Calculated properties

At the r²SCAN level, an O atom (bonded to 1 Ga and 2 Zn; 2.82 Å from the defect) at an O vacancy holding two H (charge 0; as two H on metals; the missing O was bonded to 1 In, 1 Ga and 1 Zn; nearest metals Zn at 2.1 Å, In at 2.1 Å, Zn at 2.7 Å, Ga at 3.0 Å and Ga at 3.1 Å) in melt-quenched amorphous InGaZnO4 (quench rate 3 K/ps) (remark: not checked against measurements; a learned potential made the glass; with the core hole its sign may differ) shows an initial-state O 1s binding-energy shift (relative to its element's mean in the defect-free film) of -0.25 eV and an initial-state O 1s binding-energy shift (relative to the same atom without the defect) of -0.26 eV.